Calculated properties

rhombohedral HgInPSe (R3m)
functional: HSE06
computed least direct gap: 0.64 eV